Calculated properties

tetragonal TmZrGa4(001) (space group I-4m2, #119) by DFT-r2SCAN (remark: on the Tm side of (001), next to Tm, at a higher saddle than the lowest, with the bond at 1.22 Å) → transition-state energy for splitting N2 in r2SCAN -0.16 eV
Zr4Ge3Si (space group Pmm2), (111) surface by DFT-r2SCAN (remark: on the Zr2GeSi side of (111), next to Si and Zr, at a higher saddle than the lowest, with the bond at 1.83 Å) → transition-state energy for splitting N2 in r2SCAN 0.49 eV